Simulation summary

tantalum vanadium oxide (TaVO5) in I4mm (on the lattice of TaNbO5) was studied in PBE, where its mean distance to the nearest neighbour equals 1.879 Å and its mean distance from the V site to its 5 nearest neighbours equals 1.872 Å.
Within PBE, Ni2Pd2Si3Ge in Pm (on the lattice of Pt2Pd2Si3Ge) is found to have a mean distance to the nearest neighbour of 2.430 Å and a mean distance from the Ni site to its 10 nearest neighbours of 2.703 Å.
Within rev-vdW-DF2, zirconium tin sulfide (ZrSn3S8) in Pm (on the lattice of TiSn3S8) is found to have a mean distance to the nearest neighbour of 2.563 Å and a mean distance from the Zr site to its 6 nearest neighbours of 2.570 Å.
In3ScO6 in R3 (on the lattice of In3GaO6) was studied in PBE, where its mean distance to the nearest neighbour equals 2.093 Å and its mean distance from the Sc site to its 6 nearest neighbours equals 2.118 Å.
Ta3VC4 in Pm-3m (on the lattice of Hf3VC4) was studied in PBEsol, where its mean distance to the nearest neighbour equals 2.260 Å and its mean distance from the Ta site to its 6 nearest neighbours equals 2.260 Å.
B1 O4 P1 in I222 (+3% uniaxial strain along [100], other dimensions held) was studied in PBE+D3(BJ), where its mean distance to the nearest neighbour equals 1.535 Å, its shortest distance from B to its first shell of neighbours equals 1.526 Å and its longest distance from B to its first shell of neighbours equals 1.526 Å.
A sheet of WVSSe3 was studied in PBEsol, where its mean distance to the nearest neighbour equals 2.410 Å, its height between the outermost atoms equals 3.294 Å, its lattice constant a equals 3.244 Å, its lattice constant b equals 5.618 Å and its mean distance from the V site to its 6 nearest neighbours equals 2.444 Å.
hexagonal BN (+3.38% shear strain between [11-20] and [1-100]) was studied in rev-vdW-DF2, where its mean distance to the nearest neighbour equals 1.437 Å, its shortest distance from N to its first shell of neighbours equals 1.437 Å and its longest distance from N to its first shell of neighbours equals 1.462 Å.
Within PBE+D3(BJ), Br1 P1 Zn2 in R3m (+3.38% shear strain between [11-20] and [1-100]) is found to have a mean distance to the nearest neighbour of 2.353 Å, a shortest distance from Br to its first shell of neighbours of 2.612 Å and a longest distance from Br to its first shell of neighbours of 2.668 Å.
A 2D sheet of Cl1 In1 P1 Ta1 (+1.5% biaxial strain in its plane) was studied in PBE, where its mean distance to the nearest neighbour equals 2.542 Å, its height between the outermost atoms equals 5.891 Å, its shortest distance from P to its first shell of neighbours equals 2.472 Å and its longest distance from P to its first shell of neighbours equals 2.638 Å.
InGa3Te2Se2 in P3m1 (-2.4% biaxial strain in the (0001) plane, other dimensions held) was studied in PBE+D3(BJ), where its mean distance to the nearest neighbour equals 2.560 Å, its shortest distance from In to its first shell of neighbours equals 2.598 Å and its longest distance from In to its first shell of neighbours equals 2.630 Å.
Within PBE, BaCaTi2O6 in P4/mmm (on the lattice of BaSrTi2O6) is found to have a mean distance to the nearest neighbour of 2.156 Å and a mean distance from the Ca site to its 12 nearest neighbours of 2.798 Å.